With DFT-r2SCAN, we obtain for FeNi (space group Cm, #8) a mean Fe Bader volume of 10.9 Å^3 and a mean Ni Bader volume of 11.6 Å^3.
Calculations on SrBiCoRuO6 (space group Pc) with r2SCAN+U yield a mean Sr Bader volume of 15.6 Å^3, a mean Bi Bader volume of 17.7 Å^3, a mean Co Bader volume of 8.8 Å^3, a mean Ru Bader volume of 9.8 Å^3 and a mean O Bader volume of 12.0 Å^3.
With DFT-r2SCAN, we obtain for Ba6Pd3Ag (space group P21/m) a mean Ba Bader volume of 35.4 Å^3, a mean Pd Bader volume of 44.4 Å^3 and a mean Ag Bader volume of 48.2 Å^3.
With DFT-r2SCAN, we obtain for YCuAg (space group P2<sub>1</sub>/c, #14) a mean Y Bader volume of 16.4 Å^3, a mean Cu Bader volume of 18.8 Å^3 and a mean Ag Bader volume of 23.7 Å^3.
Calculations on C<sub>28</sub>H<sub>34</sub>Cl<sub>4</sub>Cu<sub>2</sub>N<sub>4</sub>O<sub>2</sub> (space group P1, #1) with r2SCAN+rVV10 yield a mean N Bader volume of 12.8 Å^3, a mean H Bader volume of 6.1 Å^3, a mean Cu Bader volume of 11.9 Å^3, a mean C Bader volume of 8.8 Å^3, a mean O Bader volume of 19.0 Å^3 and a mean Cl Bader volume of 29.1 Å^3.
Calculations on Zr<sub>3</sub>AuC (space group Cmcm, #63) with DFT-r2SCAN yield a mean Zr Bader volume of 15.4 Å^3, a mean Au Bader volume of 29.4 Å^3 and a mean C Bader volume of 15.3 Å^3.
Calculations on NaCeTeS (space group R3m) with r2SCAN+rVV10 yield a mean Na Bader volume of 9.9 Å^3, a mean Ce Bader volume of 21.6 Å^3, a mean Te Bader volume of 47.2 Å^3 and a mean S Bader volume of 36.0 Å^3.
Calculations on Mg<sub>14</sub>AgSn (space group P4/mmm, #123) with DFT-r2SCAN yield a mean Mg Bader volume of 17.0 Å^3, a mean Ag Bader volume of 57.6 Å^3 and a mean Sn Bader volume of 55.4 Å^3.
With r2SCAN+rVV10, we obtain for C₅H₉EuN₂O₈ (space group C222₁) a mean N Bader volume of 17.8 Å^3, a mean H Bader volume of 4.8 Å^3, a mean Eu Bader volume of 14.6 Å^3, a mean C Bader volume of 6.6 Å^3 and a mean O Bader volume of 15.8 Å^3.
With DFT-r2SCAN, we obtain for YBi2O4Se (space group P4/mmm) a mean Y Bader volume of 12.0 Å^3, a mean Bi Bader volume of 19.7 Å^3, a mean O Bader volume of 13.2 Å^3 and a mean Se Bader volume of 32.4 Å^3.
With DFT-r2SCAN, we obtain for TaH (space group Cccm) a mean Ta Bader volume of 15.9 Å^3 and a mean H Bader volume of 4.5 Å^3.
Calculations on RbSrIrH<sub>6</sub> (space group F-43m, #216) with DFT-r2SCAN yield a mean Rb Bader volume of 23.7 Å^3, a mean Sr Bader volume of 20.6 Å^3, a mean Ir Bader volume of 19.6 Å^3 and a mean H Bader volume of 10.0 Å^3.
Calculations on La2PdPtO6 (space group C2/m) with DFT-r2SCAN yield a mean La Bader volume of 18.1 Å^3, a mean Pd Bader volume of 16.0 Å^3, a mean Pt Bader volume of 12.9 Å^3 and a mean O Bader volume of 11.8 Å^3.
With r2SCAN+U, we obtain for Ba2MnSi2O7 (space group P-421m) a mean Ba Bader volume of 24.6 Å^3, a mean Mn Bader volume of 12.9 Å^3, a mean Si Bader volume of 2.9 Å^3 and a mean O Bader volume of 17.0 Å^3.
Calculations on AgAu<sub>6</sub>Ga<sub>2</sub> (space group Amm2, #38) with DFT-r2SCAN yield a mean Ag Bader volume of 15.8 Å^3, a mean Au Bader volume of 19.0 Å^3 and a mean Ga Bader volume of 13.7 Å^3.
Calculations on Ba4SnTe5 (space group I4) with r2SCAN+rVV10 yield a mean Ba Bader volume of 29.6 Å^3, a mean Sn Bader volume of 30.1 Å^3 and a mean Te Bader volume of 53.2 Å^3.
Calculations on Sr<sub>3</sub>PdAs<sub>2</sub> (space group Pnma, #62) with r2SCAN+rVV10 yield a mean Sr Bader volume of 20.9 Å^3, a mean Pd Bader volume of 25.4 Å^3 and a mean As Bader volume of 38.6 Å^3.
Calculations on Zr<sub>5</sub>Ga<sub>2</sub>Sb (space group I4/mcm, #140) with DFT-r2SCAN yield a mean Zr Bader volume of 18.1 Å^3, a mean Ga Bader volume of 22.7 Å^3 and a mean Sb Bader volume of 31.1 Å^3.
Calculations on La<sub>2</sub>InAl<sub>2</sub> (space group P4/mbm, #127) with DFT-r2SCAN yield a mean La Bader volume of 25.9 Å^3, a mean In Bader volume of 34.6 Å^3 and a mean Al Bader volume of 25.1 Å^3.
Calculations on KGdNiO<sub>3</sub> (space group Cmcm, #63) with r2SCAN+U yield a mean K Bader volume of 21.0 Å^3, a mean Gd Bader volume of 14.8 Å^3, a mean Ni Bader volume of 11.3 Å^3 and a mean O Bader volume of 17.4 Å^3.
With r2SCAN+rVV10, we obtain for Ba<sub>4</sub>As (space group Fdd2, #43) a mean Ba Bader volume of 55.3 Å^3 and a mean As Bader volume of 50.9 Å^3.
With DFT-r2SCAN, we obtain for Ti<sub>6</sub>AuGa (space group Pm-3, #200) a mean Ti Bader volume of 13.3 Å^3, a mean Au Bader volume of 27.5 Å^3 and a mean Ga Bader volume of 23.4 Å^3.
With DFT-r2SCAN, we obtain for ordered Zr<sub>0.5</sub>Ti<sub>1.5</sub>As (space group I4mm, #107) a mean Zr Bader volume of 15.5 Å^3, a mean Ti Bader volume of 12.6 Å^3 and a mean As Bader volume of 24.0 Å^3.
With r2SCAN+rVV10, we obtain for ordered K<sub>2.5</sub>Na<sub>0.5</sub>OBr (space group Amm2, #38) a mean K Bader volume of 21.6 Å^3, a mean Na Bader volume of 11.6 Å^3, a mean O Bader volume of 22.0 Å^3 and a mean Br Bader volume of 46.9 Å^3.
Calculations on Cs2NaLuF6 (space group Fm-3m) with DFT-r2SCAN yield a mean Cs Bader volume of 32.2 Å^3, a mean Na Bader volume of 8.4 Å^3, a mean Lu Bader volume of 11.6 Å^3 and a mean F Bader volume of 16.0 Å^3.
With DFT-r2SCAN, we obtain for Sc<sub>4</sub>RuRh<sub>3</sub> (space group I4/mmm, #139) a mean Sc Bader volume of 10.0 Å^3, a mean Ru Bader volume of 22.9 Å^3 and a mean Rh Bader volume of 22.8 Å^3.
With DFT-r2SCAN, we obtain for LaZnGa (space group P63/mmc) a mean La Bader volume of 23.8 Å^3, a mean Zn Bader volume of 20.6 Å^3 and a mean Ga Bader volume of 25.9 Å^3.
Calculations on Li₂CeF₆ (space group P3̄1m, #162) with DFT-r2SCAN yield a mean Li Bader volume of 2.8 Å^3, a mean Ce Bader volume of 15.5 Å^3 and a mean F Bader volume of 14.3 Å^3.
Calculations on SrCa<sub>2</sub>TeO<sub>6</sub> (space group P2<sub>1</sub>/c, #14) with DFT-r2SCAN yield a mean Sr Bader volume of 16.4 Å^3, a mean Ca Bader volume of 12.3 Å^3, a mean Te Bader volume of 8.5 Å^3 and a mean O Bader volume of 14.9 Å^3.
With r2SCAN+rVV10, we obtain for CaZnBi (space group C2/m, #12) a mean Ca Bader volume of 15.5 Å^3, a mean Zn Bader volume of 21.6 Å^3 and a mean Bi Bader volume of 45.6 Å^3.
Calculations on Mg9Ag11In4 (space group Cmmm) with DFT-r2SCAN yield a mean Mg Bader volume of 6.6 Å^3, a mean Ag Bader volume of 27.2 Å^3 and a mean In Bader volume of 24.6 Å^3.
Calculations on TiWMn<sub>2</sub> (space group P4/mmm, #123) with DFT-r2SCAN yield a mean Ti Bader volume of 9.6 Å^3, a mean W Bader volume of 15.7 Å^3 and a mean Mn Bader volume of 13.5 Å^3.